Simulation summary

Formula	Case	Method	Remark	Result
bare (101) surface of anatase TiO2	Mg atom (bonded to 2 C, and to 2 O of the surface) of intact adsorbed MgCp2, 0.86 nm⁻² coverage	r²SCAN ΔSCF on r²SCAN+rVV10 geometries	its lab check passed, but had no case like this; partly dissociated, with a bond stretched by over 18%; its calibration, in a metal, may not carry over	binding energy Eb of the magnesium 2p3/2 level with respect to the vacuum level of the surface without adsorbates (calibrated to one measured line) 55.72 eV
W(110) (clean surface)	Mg atom (bonded to 2 C, and to 4 W of the surface) of intact adsorbed MgCp2, 0.88 nm⁻² coverage	r²SCAN ΔSCF on r²SCAN+rVV10 geometries	its lab check passed, but had no case like this; partly dissociated, with a bond stretched by over 18%; its calibration, in a metal, may not carry over	EB(Mg 2p3/2) (EF = 0, calibrated to one experimental line) 49.78 eV